Simulation summary

We ran r2SCAN on an O vacancy with added Cl near the interface of amorphous La2O3 on amorphous SiO2 (0.5 Å into the amorphous La2O3 from interface 1) (remark: one site in one model; a metastable level in HSE06; includes a wider rearrangement of the stack; its depth differs with its charge; the same calculation in HSE06 missed its lab check) and found that its (+1/0) charge transition level above the VBM of amorphous La2O3 is 2.63 eV and its (0/-1) charge transition level above the VBM of amorphous La2O3 is 2.23 eV.